Calculated properties

compound; symmetry; case; theory; result
AlInMg28Cu2O32; Cmmm, orthorhombic; temperature: 300, carriers: electrons, doping: 19; r²SCAN; "AMSET peak σS² along the most favourable axis divided by σS² along the least favourable axis at equal n-type doping and 300 K 1.1; maximum n-type thermoelectric figure of merit at 300 K for an assumed κL 0.11; deformation potential constant E1 for electrons 6.8 eV; ε_inf specified in the AMSET settings 3.3; ε_static as supplied to AMSET 11.6"
MgCdSe2; P-4m2; temperature: 300, carriers: electrons, doping: 19; r²SCAN; "AMSET peak σS² along the most favourable axis divided by σS² along the least favourable axis at equal n-type doping and 300 K 1.1; maximum n-type thermoelectric figure of merit at 300 K for an assumed κL 0.13; deformation potential constant E1 for electrons 3.3 eV; ε_inf specified in the AMSET settings 5.2"